DFT-r2SCAN gives a thin (100)-oriented layer of Sc4SiPS2 (about 10 Å thick, with Al for the outermost Sc) a workfunction of 4.42 eV.
N12 gives the (100) face of InAg3Ca (space group I4mm, tetragonal) (4.1 Å film) a workfunction of 3.17 eV.
HISS+SOC predicts that the (110) surface of Ca2LaCu (space group P4mm) (10.2 Å film) has a workfunction of 2.89 eV.
rev-vdW-DF2 gives the (010) face of Cu13Pt2 (space group P-1, triclinic) (10.7 Å film) a workfunction of 4.89 eV.
DFT-HSE06 predicts that the (110) face of TiScO (space group P4/nmm, tetragonal) (8.9 Å film) has a workfunction of 3.18 eV.
DFT-PBEsol predicts that the (10-10) surface of Sc6MoAs2 (space group P-62m) (12.6 Å film) has a workfunction of 2.94 eV.
DFT (LDA) gives vanadium replacing Sn in a sheet of Sn2TiS6 (25% V) a workfunction of 6.21 eV.
optB88-vdW predicts that the (100) face of Al4Cu2Ir2Ru (space group I-4m2, tetragonal) (6.1 Å film) has a workfunction of 4.58 eV.
BLYP gives a thin (010)-oriented layer of V2Ti3C5 (about 8 Å thick, with Ta for the outermost Ti) a workfunction of 3.20 eV.
DFT-r2SCAN predicts that the (11-20) face of Ta4C2SbAs (space group P-6m2, hexagonal) (6.6 Å film) has a workfunction of 4.28 eV.
DFT-PBEsol gives the (010) face of Sn4CaSe6 (space group Cmm2, orthorhombic) (8.8 Å film) a workfunction of 5.13 eV.
DFT-r2SCAN gives a thin (10-10)-oriented layer of Ru5W (about 8 Å thick ({11-20} on the underlying hexagonal axes), with Cu for the outermost Ru) a workfunction of 4.97 eV.
DFT-HSE06 gives the (100) surface of SrZn2Sn2 (space group P21/m) (4.7 Å film) a workfunction of 3.79 eV.
DFT (LDA) predicts that the (110) face of LaBa3O4 (space group Pmn21, orthorhombic) (11.5 Å film) has a workfunction of 2.31 eV.
DFT-r2SCAN gives the (100) face of AlLuSi (space group Cmcm, orthorhombic) (7.9 Å film) a workfunction of 3.78 eV.
DFT-r2SCAN predicts that a thin (110)-oriented layer of GaCuIrV (about 10 Å thick, with Ag for the outermost Cu) has a workfunction of 4.74 eV.
r2SCAN+SOC predicts that the (010) surface of Y4CuIn (space group P21/m) (13.9 Å film) has a workfunction of 2.68 eV.
DFT-HSE06 gives the (001) surface of PuSb (space group Fm-3m) (6.1 Å film) a workfunction of 4.37 eV.
DFT-HSE06 gives the (10-11) face of Ni6Fe (space group R-3, rhombohedral) (4.1 Å film) (remark: doubtful) a workfunction of 4.12 eV.
DFT-PBEsol gives the (111) face of cubic Al3Zr (4.7 Å film) (remark: doubtful) a workfunction of 4.32 eV. In experiments on Al3Zr (phase not stated), the work function is 3.31 eV (1400 K, approximate).
DFT-PBEsol predicts that the (11-20) face of Nb2CN (space group P63/mmc, hexagonal) (4.7 Å film) has a workfunction of 3.90 eV.
r2SCAN+SOC predicts that the (10-10) face of SnZrHf (space group P-62m, hexagonal) (6.7 Å film) has a workfunction of 3.94 eV.
DFT-PBEsol predicts that the (101) face of AuRu4Sc5 (space group P4/mmm, tetragonal) (9.4 Å film) has a workfunction of 3.49 eV.
DFT (LDA) predicts that a thin (001)-oriented layer of CuAu2 (about 11 Å thick, with Ag for the outermost Au) has a workfunction of 4.80 eV.